Formula, Space group, Case, Functional, Remark, Result
V₂N (vanadium nitride), P3̄1m, "vacancy-assisted Ta migration, substitutional on the V site, paired with a V vacancy, chemical potentials limited by the elemental phases or spontaneous vacancy formation, competing compounds neglected", optB86b-vdW on r2SCAN geometries, the same calculation in r2SCAN missed its lab check; diffusion in real samples may be far faster, activation energy of diffusion with equilibrium vacancies (V-rich) 5.42 eV; activation energy of diffusion with equilibrium vacancies (N-rich) 3.78 eV
Ti₂AlC (titanium aluminum carbide), P6₃/mmc, "vacancy-assisted vanadium migration, initial configuration V on Al site plus V(Al), ground-state pair has V shifted to the Ti site", PBEsol on r2SCAN geometries, the same calculation in r2SCAN missed its lab check; an upper bound; diffusion in real samples may be far faster, activation energy of diffusion with equilibrium vacancies (against bulk Al) 3.88 eV